C14 WBe2, r2SCAN structure by LAK + Boltzmann transport with a constant mean free path (remark: the same calculation in r2SCAN missed its lab check; the mean Hall coefficient's sign depends on the scattering that is assumed) -> apparent charge-carrier density from the modulus of the mean Hall constant at 295 K 1.08 ×10²² cm⁻³, ratio of Hall mobility to mean free path (in nm) at 295 K 2.92 cm² V⁻¹ s⁻¹
Si-N cleavage reaction in the SiN_x wet etch by aqueous H3PO4 (model cluster Si(NH2)F2-NHSiH3), 3 further explicit waters, etchant at 1 mol/L, associative path by PBE0-D3(BJ)/SMD//B3LYP-D4 (remark: this method missed its lab check; in ωB97M-V/SMD it lies below a neighboring minimum, so is no barrier from that side) -> TS3 free energy referenced to the free reactants (H transfer, 25 °C) -20.4 kJ/mol, G_rel of the 4th TS (2 hydrogen transfers, 25 °C, zero at separated reactants) -55.1 kJ/mol
GaN, Mg-vacancy pair (Mg(Ga)–V(N)), charge +1, spin 1/2, about Cs symmetry, nucleus: Ga with 3 N at 1.89 Å, 3.55 Å from the atom with the most spin by PBEsol on HSE06 geometries (remark: this charge is never the stable one; the isotropic part lacks core polarization) -> A_iso(⁶⁹Ga) 22.8 MHz, dipolar hyperfine coupling T(⁶⁹Ga) (A∥ = A_iso + 2T) 22.6 MHz
GaSb, F dopant on a Sb site (F(Sb)), neutral, F relaxed off the site, like an interstitial beside a vacancy, 1e20 defects/cm³ by PBEsol (partly with r²SCAN force constants) + T-matrix and Boltzmann transport (remark: the same calculation in r2SCAN missed its lab check; from a small supercell, whose images affect the defect strongly; the host's gap nearly or wholly closes in this functional; sensitive to a small gap between the defect's levels) -> average rate of phonon scattering by defects at 0.5 THz from bond-stiffness changes alone 0.59 ns⁻¹, average rate of phonon scattering by defects at 1 THz from bond-stiffness changes alone 44 ns⁻¹, average rate of phonon scattering by defects at 1.5 THz from bond-stiffness changes alone 84 ns⁻¹, average rate of phonon scattering by defects at 2 THz from bond-stiffness changes alone 99 ns⁻¹, average rate of phonon scattering by defects at 3 THz from bond-stiffness changes alone 110 ns⁻¹
gas-phase electron-impact dissociative ionization MoF3Cl3 + e⁻ → Cl⁺ + MoF3Cl2 + 2e⁻ by PBE0-D3(BJ)//ωB97X-D3(BJ) (remark: not checked against measurements) -> thermodynamic threshold (T = 0 K) 14.59 eV
aqueous reaction H2O2 + H12Si6 (SMILES [SiH2]1[SiH2][SiH2][SiH2][SiH2][SiH2]1) → H2O + H12OSi6 (SMILES O1[SiH2][SiH2][SiH2][SiH2][SiH2][SiH2]1), undissociated molecules at 1 mol/L in pure water, no explicit solvent by r²SCAN-D4/SMD//B3LYP-D4 (remark: checked against only a few measurements) -> Gibbs free energy of reaction at 25 °C -464.4 kJ/mol
amorphous InGaZnO_x (In/Ga/Zn molar ratio 1/4/1), Ga atom (bonded to 5 O; 3.06 Å from the defect) at an O vacancy (charge +2; the missing O was bonded to 1 In and 2 Ga; nearest metals Ga at 2.1 Å, Ga at 2.3 Å, Ga at 2.5 Å, In at 2.9 Å and Ga at 2.9 Å) by r2SCAN (remark: not checked against measurements; a learned potential made the glass; without the cell's charged background, about 0.2 eV higher per unit of positive charge; with the core hole its sign may differ) -> initial-state Ga 1s core-level binding energy shift relative to the Ga average in the defect-free film 0.22 eV, initial-state Ga 1s core-level binding energy shift relative to the same atom in the defect-free structure 0.06 eV
surface reaction CHNH_ads → HCN_ads + H_ads on NiSi(111), Ni/Si termination by r²SCAN+rVV10//rev-vdW-DF2 (remark: the same calculation in rev-vdW-DF2 missed its lab check) -> energy barrier for the surface reaction from the adsorbed initial state 1.57 eV
magnesium- and zirconium-codoped wurtzite GaN, with 16.7% and 16.7% of cation sites occupied, respectively, stress-free, one quasi-random Ga32Mg8Zr8N48 cell by r²SCAN+rVV10 -> crystallographic density 5.435 g/cm3, effective frequency of polar phonons polarised perpendicular to c 528 cm⁻¹, effective polar optical phonon frequency parallel to the c axis 450 cm⁻¹
O vacancy near the interface of monoclinic HfO2(001) on amorphous SiO2, 2.2 Å into the amorphous SiO2 from interface 1, total charge 0, reaction: among the atoms of Si-Si + HF, a step that breaks Hf-F, O-Si, Si-F, Si-O and Si-H and forms Si-H and Si-F by HISS + transition-state theory with a kT/h prefactor (remark: one path at one site in one model; a more direct path may be much lower; not checked against measurements) -> log10(k_forward [s⁻¹]), ZPE included, at 125 °C -18.9, log10(k_forward [s⁻¹]), ZPE included, at 400 °C -5.7, log10 k_−1 (k_−1 in s⁻¹, reverse step, ZPE-corrected) at 125 °C 7.5, log10 k_−1 (k_−1 in s⁻¹, reverse step, ZPE-corrected) at 400 °C 10.0
3C-SiC (F-43m), Se on C's site, charge +1, 1 unpaired electron, no free-carrier scattering, 1e20 defects/cm³ by HSE06 (partly with r²SCAN force constants) + T-matrix and Boltzmann transport (remark: the same calculation in r2SCAN missed its lab check on dopants that give free carriers; the defect's scattering is probably a little low; leaves out scattering by the defect's spin or reorientation; may not be converged in the phonon mesh) -> lattice thermal conductivity κL at room temperature including only the force-constant perturbation of the defect 352 W/(m·K)
a Si dangling bond (backed by two Si and one O) near the interface of Al2O3 on Si(001), 0.6 Å into the Si from interface 1, the upper (001) face of Si against Al2O3, total charge 0, reaction: Si-H + H′2 → Si-H′ + HH′ by r²SCAN+rVV10 + transition-state theory with a kT/h prefactor (remark: one path at one site in one model; the same calculation in HSE06 missed its lab check) -> log10(k_forward [s⁻¹]), ZPE included, at 125 °C -13.1, log10(k_forward [s⁻¹]), ZPE included, at 400 °C -2.3, log10 k_−1 (k_−1 in s⁻¹, reverse step, ZPE-corrected) at 125 °C -13.1, log10 k_−1 (k_−1 in s⁻¹, reverse step, ZPE-corrected) at 400 °C -2.3